Task: estimate the r²SCAN result for SrMgInSn2 (I-4m2).
Answer: Im ε_inter at ħω = 0.5 eV 20, Im ε_inter at ħω = 0.75 eV 22, Im ε_inter at ħω = 1 eV 19, Im ε_inter at ħω = 1.25 eV 15, Im ε_inter at ħω = 1.5 eV 20 and Im ε_inter at ħω = 2 eV 20

Task: estimate the r²SCAN result for SrCaSn3 (Cmcm).
Answer: Im ε_inter at ħω = 3 eV 13 and Im ε_inter at ħω = 5 eV 5.1

Q: What does r²SCAN give for Sc4IrZn2Al (R-3m)?
A: The Im ε_inter at ħω = 3 eV is 13 and the Im ε_inter at ħω = 5 eV is 10.

Task: estimate the r²SCAN result for ordered Hf0.25Ti0.75N (Cmmm).
Answer: Im ε_inter at ħω = 0.5 eV 42, Im ε_inter at ħω = 0.75 eV 10, Im ε_inter at ħω = 1 eV 5.1, Im ε_inter at ħω = 1.25 eV 3.8, Im ε_inter at ħω = 1.5 eV 2.8 and Im ε_inter at ħω = 2 eV 2.0

Q: What does r²SCAN+rVV10 give for Y3Te2S (C2/m)?
A: The Im ε_inter at ħω = 3 eV is 3.5 and the Im ε_inter at ħω = 5 eV is 7.2.

Q: What does r²SCAN give for Ba3Au2Al4 (C2/m)?
A: The Im ε_inter at ħω = 3 eV is 8.6 and the Im ε_inter at ħω = 5 eV is 5.0.

Q: What does r²SCAN give for Rb2LaF6 (P-62m)?
A: The Im ε_inter at ħω = 3 eV is 0.00 and the Im ε_inter at ħω = 5 eV is 0.00.

Q: What does r²SCAN give for Ho3Tl5 (Cmcm)?
A: The Im ε_inter at ħω = 3 eV is 13 and the Im ε_inter at ħω = 5 eV is 7.2.

Task: estimate the r²SCAN result for Y3Ni2Ru (P4/mmm).
Answer: Im ε_inter at ħω = 0.5 eV 67, Im ε_inter at ħω = 0.75 eV 53, Im ε_inter at ħω = 1 eV 34, Im ε_inter at ħω = 1.25 eV 24, Im ε_inter at ħω = 1.5 eV 17 and Im ε_inter at ħω = 2 eV 12

Q: What does r²SCAN give for Cd2OS (P3m1)?
A: The Im ε_inter at ħω = 0.5 eV is 1.9, the Im ε_inter at ħω = 0.75 eV is 1.4, the Im ε_inter at ħω = 1 eV is 1.5, the Im ε_inter at ħω = 1.25 eV is 1.6, the Im ε_inter at ħω = 1.5 eV is 1.5 and the Im ε_inter at ħω = 2 eV is 1.7.

Task: estimate the r²SCAN result for Ni4Zn3In (R-3m).
Answer: Im ε_inter at ħω = 3 eV 4.9 and Im ε_inter at ħω = 5 eV 6.2

Q: What does r²SCAN give for TaRuPtCu (F-43m)?
A: The Im ε_inter at ħω = 3 eV is 22 and the Im ε_inter at ħω = 5 eV is 8.7.